Simulation summary

diffusive transport of nitrogen along the Σ3[1-10](111) symmetric tilt GB in tungsten (bcc) / RPBE (remark: the same calculation in r2SCAN missed its lab check) / migration barrier of the interstitial N (along [1-10]) 2.19 eV / migration barrier of the interstitial N (along [11-2]) 2.19 eV
N diffusion along the coincidence interface of Mo(110) with N-terminated TiN(111), matched at 14:13 surface cells, rotated by 0.8°, TiN strained by 0.2% and -2.7% / r²SCAN (remark: this method missed its lab check; an idealized interface) / migration barrier of the interstitial N (along [-111]) 2.24 eV / migration barrier of the interstitial N (along [1-12]) 2.24 eV
volume diffusion of N in fcc Cu / GGA-PBEsol (remark: the same calculation in r2SCAN missed its lab check) / migration barrier of the interstitial N 1.08 eV
N transport along the coincidence interface of Mo(110) with β-Si3N4(0001), matched at 15:2 surface cells, rotated by 19.5°, Si3N4 strained by 3.6% and 1.5% / RPBE (remark: the same calculation in r2SCAN missed its lab check; an idealized interface) / migration barrier of the interstitial N (along [-111]) 2.47 eV / migration barrier of the interstitial N (along [1-12]) 2.17 eV